We ran r²SCAN on InIr₂Y₂ (No. 71) and found that its imaginary part of the interband dielectric function at 0.5 eV is 50, its imaginary part of the interband dielectric function at 0.75 eV is 35, its imaginary part of the interband dielectric function at 1 eV is 22, its imaginary part of the interband dielectric function at 1.25 eV is 18, its imaginary part of the interband dielectric function at 1.5 eV is 19 and its imaginary part of the interband dielectric function at 2 eV is 14. We ran r²SCAN on thiospinel V₂CuS₄ and found that its imaginary part of the interband dielectric function at 0.5 eV is 15, its imaginary part of the interband dielectric function at 0.75 eV is 11, its imaginary part of the interband dielectric function at 1 eV is 9.5, its imaginary part of the interband dielectric function at 1.25 eV is 12, its imaginary part of the interband dielectric function at 1.5 eV is 5.5 and its imaginary part of the interband dielectric function at 2 eV is 6.5. We ran r²SCAN on Pt₁₂NbY₃ (No. 123) and found that its imaginary part of the interband dielectric function at 0.5 eV is 17, its imaginary part of the interband dielectric function at 0.75 eV is 17, its imaginary part of the interband dielectric function at 1 eV is 22, its imaginary part of the interband dielectric function at 1.25 eV is 30, its imaginary part of the interband dielectric function at 1.5 eV is 26 and its imaginary part of the interband dielectric function at 2 eV is 36. When Al₃PtLa₂ (No. 194) is calculated with r²SCAN, the imaginary part of the interband dielectric function at 3 eV is 13 and the imaginary part of the interband dielectric function at 5 eV is 8.3. When Ca3PtAl3 (C2/m) is calculated with r²SCAN, the imaginary part of the interband dielectric function at 3 eV is 5.8 and the imaginary part of the interband dielectric function at 5 eV is 4.7. When Ag₂ScYGe₂ (No. 156) is calculated with r²SCAN, the imaginary part of the interband dielectric function at 0.5 eV is 6.2, the imaginary part of the interband dielectric function at 0.75 eV is 13, the imaginary part of the interband dielectric function at 1 eV is 15, the imaginary part of the interband dielectric function at 1.25 eV is 14, the imaginary part of the interband dielectric function at 1.5 eV is 19 and the imaginary part of the interband dielectric function at 2 eV is 32. When NiHoGe₂ (No. 63) is calculated with r²SCAN, the imaginary part of the interband dielectric function at 0.5 eV is 47, the imaginary part of the interband dielectric function at 0.75 eV is 35, the imaginary part of the interband dielectric function at 1 eV is 24, the imaginary part of the interband dielectric function at 1.25 eV is 22, the imaginary part of the interband dielectric function at 1.5 eV is 18 and the imaginary part of the interband dielectric function at 2 eV is 16. We ran r²SCAN on ScTiS (P4/nmm) and found that its imaginary part of the interband dielectric function at 3 eV is 13 and its imaginary part of the interband dielectric function at 5 eV is 6.4. When ZnCrV₂ (No. 123) is calculated with r²SCAN, the imaginary part of the interband dielectric function at 0.5 eV is 47, the imaginary part of the interband dielectric function at 0.75 eV is 54, the imaginary part of the interband dielectric function at 1 eV is 47, the imaginary part of the interband dielectric function at 1.25 eV is 40, the imaginary part of the interband dielectric function at 1.5 eV is 35 and the imaginary part of the interband dielectric function at 2 eV is 39. We ran r²SCAN on Sn₂Pd₂Sc (No. 59) and found that its imaginary part of the interband dielectric function at 3 eV is 12 and its imaginary part of the interband dielectric function at 5 eV is 8.0. We ran r²SCAN on GaIrTi₄ (No. 12) and found that its imaginary part of the interband dielectric function at 3 eV is 16 and its imaginary part of the interband dielectric function at 5 eV is 10. We ran r²SCAN on AlYLa₂O (No. 123) and found that its imaginary part of the interband dielectric function at 0.5 eV is 14, its imaginary part of the interband dielectric function at 0.75 eV is 31, its imaginary part of the interband dielectric function at 1 eV is 26, its imaginary part of the interband dielectric function at 1.25 eV is 25, its imaginary part of the interband dielectric function at 1.5 eV is 34 and its imaginary part of the interband dielectric function at 2 eV is 19.